{"formula": "Co3PtNi2", "case": "(001) thin film, ca. 10 Å thick", "xc": "rev-vdW-DF2", "magnetization M [μB/atom]": 1.18}
{"formula": "HfTaMn2", "sg": "P4/mmm", "case": "(110) surface, 4.3 Å film", "xc": "DFT-HSE06", "magnetization M [μB/atom]": 1.06}
{"formula": "Ta2NbVN4 (11-20)", "sg": "P-6m2", "case": "thickness t = 5.8 Å", "xc": "DFT-HSE06", "remark": "doubtful", "magnetization M [μB/atom]": 0.00}
{"formula": "FeCo4Pt6Cu", "sg": "Pmm2", "xc": "HISS", "remark": "doubtful: the cell isn't fully relaxed", "magnetization M [μB/atom]": 1.23}